gas-phase reaction Lu(OiPr)3 → Lu(OiPr)2 + OiPr by a collision-limit estimate on r2SCAN-D4//PBE0-D3(BJ) (remark: not checked against measurements) → log10 of the upper limit to the high-pressure-limit rate constant (s⁻¹) at 200 °C -28.9, log10 of the upper limit to the high-pressure-limit rate constant (s⁻¹) at 300 °C -20.6, log10 of the upper limit to the high-pressure-limit rate constant (s⁻¹) at 400 °C -14.8